Calculated properties

Compound & Space group & System & Theory & Remark & Result \\
\hline
non-crystalline InGaZnO$_{4}$ & - & reaction In-O + HCl → In-Cl + H-O of one molecule with one In-O bond, mean value for 3 representative bonds & r2SCAN on r2SCAN+rVV10 geometries & the same calculation in r2SCAN+rVV10 missed its lab check on reaction energies; a learned potential made the glass; the search is unsure in glasses with a metal; at some sites the attacked bond doesn't fully break & reaction energy (from the free gas and the empty glass, negative if favourable) 1.23 eV \\
reaction Ti(N(CH3)2)2Cl2* → Ti(N(CH3)2)2Cl* + Cl* on Al-terminated γ-TiAl(110) precovered with 5.8 C2H5 per nm² & - & 1.37 nm² of surface per periodic cell & rev-vdW-DF2 & this method missed its lab check on clean surfaces' barriers; the barrier may be too high, as the path starts above the reactants' lowest state; the surface itself rearranges; the program warned about an electronic state; the layer rearranges into a higher form than its reference, and a lower one may exist; may include a further rebuilding of the surface; it binds differently on the clean surface & energy of the transition state less that on the clean surface, both relative to the gas 2.39 eV \\
C & Fd-3m & Be on C's site next to Sn on C's site, charge -1, spin 1/2, about C3v symmetry, nucleus: C with 4 C at 1.52 to 1.57 Å and 1 Be at 2.06 Å, 2.06 Å from the atom with the most spin, mean of 3 alike & PBEsol on HSE06 geometries & - & isotropic ¹³C hyperfine coupling a 21.6 MHz; axial ¹³C hyperfine coupling b (A∥ = a + 2b) 1.74 MHz; net spin on the atom (in its Voronoi cell) 0.023 electrons \\
In-Ga-Zn oxide (amorphous, 2:3:1 metal atomic ratio) & - & O atom (bonded to 3 In and 1 Zn at 2.01 to 2.17 Å), quenched structure 5, no defects & HSE06 on r2SCAN geometries & such values missed their lab check; a learned potential made the glass & quadrupole coupling C_Q of ¹⁷O 0.93 MHz \\
gaseous MgCp2 & - & name: bis(cyclopentadienyl)magnesium & G0W0@ωB97X-D3(BJ)//ωB97X-D3(BJ) & not checked against measurements & binding energy of occupied level 8 (counted from the highest, with levels of like energy grouped) 17.8 eV; binding energy of occupied level 9 (counted from the highest, with levels of like energy grouped) 22.3 eV; binding energy of occupied level 10 (counted from the highest, with levels of like energy grouped) 26.8 eV \\
non-crystalline In-Zn oxide of metal composition In:Zn = 5:1 & - & In atom (bonded to 7 O; 3.78 Å from the defect) at an O vacancy (charge 0; the missing O was bonded to 3 In and 1 Zn; nearest metals In at 2.1 Å, Zn at 2.1 Å, In at 2.1 Å, In at 2.4 Å and In at 3.8 Å) & LAK on r2SCAN geometries & such values missed their lab check, which had only other elements; a learned potential made the glass; it may ionize in a larger cell & quadrupole coupling C_Q of ¹¹⁵In -254 MHz \\
reaction HfH(cyclo[CCHCHCHCH])(NH)Cl* → HfH(cyclo[CCHCHCHCH])(NH)* + Cl* on Hf/N-terminated HfN(100) & - & - & rev-vdW-DF2 & - & Hf-Cl distance in the transition state (breaking bond) 3.35 Å; magnitude of the transition state's imaginary frequency (rigid slab) 49 cm-1; net Bader charge on the adsorbate in the transition state -1.53 e; zero-point correction to the forward barrier 0.06 eV \\
O vacancy near the interface of an amorphous Al$_{2}$O$_{3}$ layer on a WSe$_{2}$ monolayer & - & interface 2, 4.9 Å into a-Al$_{2}$O$_{3}$, site CN = 3 (Al), ε$_{F}$ at VBM of ML-WSe$_{2}$, μ set by the O$_{2}$ molecule & r2SCAN+rVV10 & one site in one model; not checked against measurements & formation energy (charge +1) 5.61 eV; formation energy (charge 0) 6.12 eV \\
Mo$_{3}$Si & Pm$\bar{3}$n & Mn$_{\mathrm{i}}$ migration & RPBE on r2SCAN geometries & not checked against measurements & migration barrier (in all three dimensions) 0.91 eV; solution energy at the highest saddle (against bulk Mn) 5.72 eV \\
Ga vacancy holding 3 added H near the Al$_{2}$SiO$_{5}$-on-GaN(0001) interface & - & 3.5 Å inside GaN from interface 1, Al$_{2}$SiO$_{5}$/GaN on the (0001) Ga face & r2SCAN meta-GGA & one site in one model; one charge is only metastable; includes a wider rearrangement of the stack; an unsure charge correction; its depth differs with its charge; the same calculation in HSE06 missed its lab check & transition level above valence band of GaN (+2/+1) -1.52 eV \\
clean Nb(110) single-crystal surface & - & ordered monolayer of the carboxylic acid C11H5F17O2 (R-COOH → RCOO* + ½ H2, R = 1H,1H,2H,2H-perfluorodecyl), surface density 2.61 molecules per nm², 1 in each cell & BEEF-vdW on rev-vdW-DF2 geometries & not checked against measurements & work function of the uncoated surface 4.69 eV \\
the reaction SiH2Cl2* → SiH2Cl* + Cl* on Si-terminated TaSi2(10-12) precovered with 7.9 Br per nm² & - & 1.53 nm² cell & rev-vdW-DF2 & this method missed its lab check on clean surfaces' barriers; the surface itself rearranges; the layer rearranges into a lower form than its reference; the layer rearranges into a higher form than its reference, and a lower one may exist; an adsorbed state may be short-lived; the layer has a lower arrangement that the search missed; may include a further rebuilding of the surface; only an estimate, as no saddle converged & reverse activation barrier from the separately adsorbed products 1.42 eV \\